Calculated properties

- dissociative ionization of gaseous C6F14 into CF3CF2CF2CF2CF2CF2 + F⁺ + 2 e⁻ by electron impact, parent molecule: perfluorohexane: PBE0-D3(BJ)//ωB97X-D3(BJ) thermochemical threshold at 0 K 22.53 eV
- dissociative ionization of gaseous BFBr into BBr + F⁺ + 2 e⁻ by electron impact: ωB97M-V//ωB97X-D3(BJ) (remark: not checked against measurements) thermochemical threshold at 0 K 22.84 eV
- gas-phase dissociative ionization e⁻ + CoCp(CNMe) → CoCp + CNMe⁺ + 2 e⁻, CNMe: methyl isocyanide: ωB97M-V//ωB97X-D3(BJ) (remark: not checked against measurements) thermochemical threshold at 0 K 13.27 eV
- the gas-phase dissociative electron attachment e⁻ + IrCp(CO)(PH3) → IrCp(PH3)⁻ + CO: ωB97M-V//ωB97X-D3(BJ) (remark: not checked against measurements) thermochemical threshold at 0 K 2.02 eV
- gas-phase dissociative ionization e⁻ + Hf(CH2SiMe3)Cl3 → HfCl3 + CH2SiMe3⁺ (rearranged) + 2 e⁻: PBE0-D3(BJ)//ωB97X-D3(BJ) (remark: not checked against measurements) thermochemical threshold at 0 K 9.89 eV
- ion-pair process e⁻ + BH2(CO) → [BH2]⁻ + [CO]⁺ + e⁻ (gas phase): r2SCAN-D4//ωB97X-D3(BJ) (remark: not checked against measurements; a ground state's spin is unsure) thermochemical threshold at 0 K 15.95 eV
- gas-phase dissociative ionization e⁻ + TiCl3(acac) → TiCl3⁺ + acac + 2 e⁻, acac: acetylacetonato: r2SCAN-D4//ωB97X-D3(BJ) (remark: not checked against measurements) thermochemical threshold at 0 K 12.74 eV
- polar dissociation of an isolated SnCl(OH) molecule to Sn(OH)⁺ and Cl⁻ by electron impact: CCSD(T)//ωB97X-D3(BJ) (remark: not checked against measurements) thermochemical threshold at 0 K 7.32 eV
- the gas-phase dissociative ionization e⁻ + GeH(NH2)3 → GeH(NH2)2 + NH2⁺ + 2 e⁻: r2SCAN-D4//ωB97X-D3(BJ) (remark: not checked against measurements) thermochemical threshold at 0 K 14.50 eV
- the gas-phase dissociative electron attachment e⁻ + GeCl3(NHMe) → GeCl3 + NHMe⁻: B2GP-PLYP-D3(BJ)//ωB97X-D3(BJ) (remark: not checked against measurements) thermochemical threshold at 0 K 2.99 eV
- gas-phase dissociative electron attachment e⁻ + SiF2(OMe) → SiF2 + OCH3⁻: B2GP-PLYP-D3(BJ)//ωB97X-D3(BJ) (remark: not checked against measurements) thermochemical threshold at 0 K 1.42 eV
- gas-phase ion-pair formation e⁻ + TaCpCl4 → TaCpCl3⁺ + Cl⁻ + e⁻: B2GP-PLYP-D3(BJ)//ωB97X-D3(BJ) (remark: not checked against measurements) thermochemical threshold at 0 K 6.15 eV
- reaction GeO(OH)2(g) + e⁻ → Ge(OH)2(g) + O⁻(g): B2GP-PLYP-D3(BJ)//ωB97X-D3(BJ) (remark: not checked against measurements) thermochemical threshold at 0 K 2.13 eV
- polar dissociation of an isolated TiHCl3 molecule to TiHCl2⁺ and Cl⁻ by electron impact: PBE0-D3(BJ)//ωB97X-D3(BJ) (remark: not checked against measurements; a ground state's spin is unsure) thermochemical threshold at 0 K 9.29 eV
- gas-phase dissociative ionization e⁻ + Ni(CO)2(SMe2) → Ni(CO)2⁺ + Me2S + 2 e⁻: PBE0-D3(BJ)//ωB97X-D3(BJ) (remark: not checked against measurements; the double hybrid and the other functionals disagree) thermochemical threshold at 0 K 8.68 eV
- OF⁺ + F + 2e⁻ channel in electron ionization of gaseous OF2: r2SCAN-D4//ωB97X-D3(BJ) (remark: not checked against measurements) thermochemical threshold at 0 K 14.21 eV